AlGe2La5 [I4/mcm] / r2SCAN / cell volume per atom 30 Å³/atom
AlBeH6K [P312] / r2SCAN / electron density-of-states effective mass 0.61 m_0 / effective density of states in the conduction band at 300 K 1.2e+19 cm^-3 / energy difference between the first and second conduction bands 1.64 eV / effective mass (holes) 2.8 m_0 / hole DOS mass mdh 6.5 m_0 / effective density of states in the valence band at 300 K 4.2e+20 cm^-3
GaRh3 [Pmmn] / r2SCAN / width of the energy range where the principal components of Re ε differ in sign 0.00 eV / average imaginary part of the interband relative permittivity (800–2500 nm) 67
Ca2GaO6Ta [C2/m] / r2SCAN / elastic stiffness constant C11 316 GPa / elastic stiffness constant C12 105 GPa / elastic stiffness constant C13 132 GPa / elastic stiffness constant C22 319 GPa / elastic stiffness constant C23 119 GPa / elastic stiffness constant C33 339 GPa
LaZn4Ga2 [Cmmm] / r2SCAN / ε1 at 633 nm -0.45 / Im(ε) at 633 nm 33
qtz-C8H4F6N4Zn / r2SCAN+rVV10 / bulk modulus divided by modulus of rigidity 4.26 / compressional wave velocity 3.46 km/s / shear-wave speed cs 1.46 km/s / average speed of sound 1.66 km/s / TD 218 K / minimum lattice contribution to the thermal conductivity 0.70 W/mK
Ga2Rh3Sc [Cmmm] / r2SCAN / intensity reflection coefficient at 450 nm 45 % / intensity reflection coefficient at 550 nm 45 % / intensity reflection coefficient at 633 nm 47 % / intensity reflection coefficient at 650 nm 47 %
Cs3Cu2KP2 [Pm] / r2SCAN+SOC / spin-orbit-induced spin splitting in the valence band 0.00 meV / spin-splitting parameter α of the valence band 0.06 eV Å / conduction-band spin splitting 0.00 meV
H6KN2S [C2/c] / r2SCAN+rVV10 / reflection dip wavelength λ_dip 500 nm / reflectance at the dip 5 %
Cl8Li2OsRb [P-1] / r2SCAN+rVV10 shifted to the HSE06 gap / RI at 589 nm (37° from the c axis) 1.82 / refractive index at 589 nm for light polarized at 36° to b 2.25 / n (λ = 589 nm, E at 53° to a) 2.87
Y8C3OSe4 [R-3m] / r2SCAN / Se 4p PDOS per atom integrated over occupied states 4.6 / occupied Se 4p band center relative to the Fermi level -4.38 eV
Sr2Au6Ga [Fm-3m] / r2SCAN / 4d-projected local density of states at the Fermi level per eV per strontium atom 0.31 / 5d-projected local density of states at the Fermi level per eV per gold atom 0.051 / 4s-projected local density of states at the Fermi level per eV per gallium atom 0.11 / 4p-projected local density of states at the Fermi level per eV per gallium atom 0.28